Computed values

[PBEsol] AuPbTeF (P4/nmm), at the lattice parameters of AgPbTeF: elastic stiffness c33 = 61.78 GPa, elastic stiffness c44 = 21.55 GPa, Poisson's ratio νH in the Hill approximation = 0.364, longitudinal acoustic velocity (polycrystalline average) = 2.828 km s⁻¹, aggregate shear-wave velocity VS = 1.308 km s⁻¹, Debye temperature from elastic wave velocities = 157.1 K
[optB88-vdW+U] PbCrF6 (R-3m): N(E) within ~0.2 eV of EF = 0.550 states/eV per atom, spin polarization ratio near the Fermi energy = 100 %, max. atomic spin moment ms = 2.173 μB
[v2-sregTM] MnSn2 (I4/mcm): N(E) within ~0.2 eV of EF = 0.476 states/eV per atom, spin polarization ratio near the Fermi energy = -29.63 %, max. atomic spin moment ms = 2.369 μB [measured: ordered moment 2.36 μB (CuAl2 (C16) type, for Mn, 77 K, neutron diffraction)]
[LDA] CuPS3 (P4_2/mnm), P = 3 GPa: directionally averaged hole effective mass (harmonic mean) = 1.147 m₀